First-principles data

C26H36CoN2O14 [P-1, #2] was studied in r²SCAN+rVV10, where its electrons per atom (filled shells, N 2p) equals 3.3, its band centre from the valence band top (filled shells, N 2p) equals -4.62 eV, its electrons per atom (filled shells, H 1s) equals 0.5, its band centre from the valence band top (filled shells, H 1s) equals -7.37 eV, its electrons per atom (filled shells, Co 3d) equals 7.2 and its band centre from the valence band top (filled shells, Co 3d) equals -1.70 eV. Cu4La3Mg2 [C2/m, #12] was studied in DFT-r2SCAN, where its shear modulus equals 15.8 GPa, its Young's modulus equals 42.9 GPa, its Poisson ratio equals 0.36, its density equals 5.83 g/cm³, its hydrostatic bulk modulus equals 47.2 GPa and its universal anisotropy index equals 1.4. Within r²SCAN+U, Cl4CoLi2 [P2/m, #10] is found to have an electron density of states mass of 17 m_e, an effective density of conduction states at 300 K of 1.8e+21 per cm³, a distance to the next conduction band of its spin of 0.64 eV, a hole mass of 1.9 m_e, a hole density of states mass of 5.8 m_e and an effective density of valence states at 300 K of 3.5e+20 per cm³. Within r²SCAN+rVV10, BaS2Se [C2/c, #15] is found to have a volume of 28 Å³/atom. Within r²SCAN+rVV10, Ag2AuBaBr8 [P-1, #2] is found to have a mean Bader charge (Ag) of 0.60 e, a mean Bader charge (Ba) of 1.61 e, a mean Bader charge (Au) of 0.52 e and a mean Bader charge (Br) of -0.42 e. Within DFT-r2SCAN, LaNi2Cu2 [I4/mmm] is found to have a wavelength (dip in reflectance) of 530 nm and a reflectance (dip in reflectance) of 55 %. Within DFT-r2SCAN, Cu2RhSr [R-3m, #166] is found to have a states at the Fermi level per eV per atom of its element (Sr 4d) of 0.22, a states at the Fermi level per eV per atom of its element (Rh 4d) of 0.84 and a states at the Fermi level per eV per atom of its element (Cu 3d) of 0.20. Ge6Mn6Nb [P6/mmm, #191] was studied in DFT-r2SCAN, where its largest spin moment within a sphere equals 2.42 μB and its best other order less best altermagnet equals -219 meV per magnetic atom. Ag3Br8Ni [C2/m, #12] was studied in DFT-HSE06, where its calculated least direct gap equals 0.70 eV. CoPt6W [C2/m, #12] was studied in DFT-r2SCAN, where its mean Bader basin volume (W) equals 12.3 Å³, its mean Bader basin volume (Co) equals 10.2 Å³ and its mean Bader basin volume (Pt) equals 16.1 Å³. TiIr3Ga2 [Cmmm] was studied in DFT-r2SCAN, where its states at Fermi level with spin-orbit coupling equals 0.55 per eV per atom. LaPtAuSi2 [P4/nmm] was studied in DFT-r2SCAN, where its bulk modulus equals 137 GPa.